With r²SCAN, we obtain for monoclinic Al2In4NSbAs4 (space group Pm) (uniaxial strain ∥ [100]: +1.5%, transverse dimensions constant) an avg. NN distance rNN of 2.435 angstrom, a min. N–1NN distance of 2.185 angstrom and a longest N bond length in the first coordination shell of 2.346 angstrom.
Calculations on orthorhombic BiInO4 (space group Cmcm) with HSE06 yield a ΔEf of -0.9 eV per atom.
Calculations on monoclinic In2ZnCu2Se5 (space group Cm) with r²SCAN yield a lattice constant a of 21.27 angstrom, a unit-cell edge length b of 4.104 angstrom, a c of 5.763 angstrom, a ρ_calc of 5.602 g/cm^3, an avg. NN distance rNN of 2.454 angstrom and a conventional unit cell angle β of 105.7 °.
With PBEsol+SOC, we obtain for trigonal SnNa2As2 (space group P-3m1) a density of electronic states g(E) within roughly 0.2 eV on either side of the Fermi level of 0.377 states/eV per atom.
With GGA-PBEsol, we obtain for Mo2Co3Cu (space group R-3m) a transverse acoustic velocity vT in polycrystalline form of 3.484 km/s and an elastic Debye temperature θD of 508.0 K.
With AM05, we obtain for LaCuO2 (space group P63/mmc) a c33 of 201.4 GPa, a c44 of 11.15 GPa and a Poisson's ratio (Voigt–Reuss–Hill average) of 0.381.
Calculations on CaGaAlSe2S2 (space group P21) (-0.8% biaxial strain in the (010) plane) with r2SCAN+D3(BJ)-ATM yield a volume per atom of 24 Å^3/atom.
With HSE06+D3(BJ), we obtain for rhombohedral LaFClI (space group R3m) a lowest zone-centre optic mode frequency (negative when imaginary) of 83.39 cm^-1.
With HSE06+D3(BJ), we obtain for monoclinic ordered ReS1.5Te0.5 (space group Pm) a ΔEf of -0.4 eV per atom.
With vdW-DF2, we obtain for tetragonal Pd8Re (space group I4/mmm) a volume per atom of 17 Å^3/atom.
With SevenNet-l3i5 (machine-learned potential), we obtain for tetragonal WGe2 (tungsten digermanide) (space group I4/mmm) (biaxially strained by +1% in the (001) plane) a volume per atom of 16 Å^3/atom.
Calculations on rhombohedral ordered MgS0.25Se0.5Te0.25 (space group R3m) with AM05 yield an average electron effective mass of 0.21 m₀.
Calculations on monoclinic Ag2Au3 (space group C2/m) (biaxially strained by -1.2% in the (001) plane) with r²SCAN yield a lattice constant a of 9.512 angstrom, a unit-cell edge length b of 2.877 angstrom, a c of 7.176 angstrom, a ρ_calc of 15.47 g/cm^3, an avg. NN distance rNN of 2.869 angstrom and a min. Ag–1NN distance of 2.868 angstrom.
Calculations on tetragonal Pd2BaP4 (space group I4/mmm) with r²SCAN (remark: without LO-TO splitting) yield an ω_max(Γ) of 483 cm^-1.
With GGA-PBEsol, we obtain for monoclinic ordered Ba0.25Sr0.75ZnO2 (space group Pm) a ΔEf of -2.1 eV per atom.
With GGA-PBEsol, we obtain for tetragonal Al2Co3Nb (space group P4/mmm) (at 10 GPa) a lowest zone-centre optic mode frequency (negative when imaginary) of 145.9 cm^-1.
With HISS, we obtain for tetragonal CdSr2Ba (space group I4/mmm) a volume per atom of 48 Å^3/atom.
With LDA, we obtain for hexagonal CuLiS (space group P-6m2) a ΔEf of -0.8 eV per atom.
With GGA-PBEsol, we obtain for orthorhombic ordered ScSb0.2P0.8 (space group Immm) a volume per atom of 19 Å^3/atom.
With r2SCAN+SOC, we obtain for IrB (space group P63/mmc) a density of electronic states g(E) within roughly 0.2 eV on either side of the Fermi level of 0.143 states/eV per atom.
With HSE06, we obtain for monoclinic ZrKO3 (space group C2/m) a ρ_calc of 4.097 g/cm^3, an avg. NN distance rNN of 2.030 angstrom, a unit-cell edge length b of 4.132 angstrom, a c of 7.224 angstrom, a conventional unit cell angle β of 119.6 ° and an average of the 6 shortest interatomic distances from the Zr site of 2.112 angstrom.
Calculations on trigonal ordered Hg0.25Cd0.75S0.25Te0.75 (space group P3m1) (using the HgZn3STe3 cell parameters) with HSE06 yield a calculated minimum direct energy gap of 0.787 eV.
Calculations on orthorhombic YSc2N3 (space group Cmcm) with r2SCAN+SOC (remark: doubtful: it includes the strain energy of another functional's geometry) yield a ΔEf of -2.1 eV per atom.
Calculations on HgBe3STe3 (space group Amm2) with vdW-DF2 yield an average electron effective mass of 0.09 m₀.
Calculations on fluorite-type Sn2Pt with r²SCAN yield a density of electronic states g(E) within roughly 0.2 eV on either side of the Fermi level of 0.317 states/eV per atom, a mean Fermi velocity ⟨vF⟩ of 9.327 10⁵ m/s, a GH of 27.57 GPa, an aggregate Young's modulus Y (VRH) of 76.06 GPa, a c11 of 149.3 GPa and a c12 of 83.30 GPa.
Calculations on monoclinic Na2HPS4 (space group Cm) with SevenNet-l3i5 (machine-learned potential) (remark: doubtful: it relaxed to a cell whose proportions differ from the given one's by over 8%) yield an elastic Debye temperature θD of 174.8 K.
Calculations on rhombohedral Mn3Nb2Ge (space group R-3m) with PBEsol+SOC yield a net spin moment of 0.5 μB per atom.
Calculations on rhombohedral ErBaB2O6 (space group R-3) with OFR2 yield a net spin moment of 0.4 μB per atom.
Calculations on trigonal SrSWO6 (space group P3) with GGA-PBEsol yield an average electron effective mass of 1.76 m₀.
With HSE06, we obtain for L21 GaCo2Fe (biaxially strained by +0.8% in the (001) plane) a density of electronic states g(E) within roughly 0.2 eV on either side of the Fermi level of 0.543 states/eV per atom, an electron spin polarization in an energy window around EF of -54.95 %, a highest spin moment of any atom of 3.259 μ_B, an E_strain of -0.371 meV per atom and a ⟨σ∥⟩ (tension positive) of 1.922 GPa.
Calculations on tetragonal Ga6P2As3Sb (space group P-4m2) with r²SCAN yield a volume per atom of 23 Å^3/atom.
With mBJ, we obtain for cubic AuK3CsCl3 (space group Pm-3m) (biaxially strained by +3% in the (111) plane, cell otherwise fixed) a calculated minimum direct energy gap of 4.609 eV.